Simulation summary

monoclinic ZrO<sub>2</sub>, Ga substituting for Zr paired with a vacancy on the O sublattice (GaZr–VO), charge -2, spin 1/2, on the O site with 3 Zr at a mean 2.09 Å, about C1 symmetry, nucleus: Zr with 6 O at 2.11 to 2.26 Å, with the most spin
functional: DFT-HSE06
remark: hardly checked against measurements for such a metal; much of the isotropic part may be the PAW potential's error; the isotropic part is numerically unsure by about 3 MHz; the orbital term is left out, and may be large; the isotropic part lacks core polarization
isotropic hyperfine parameter a for zirconium-91: 69.1 MHz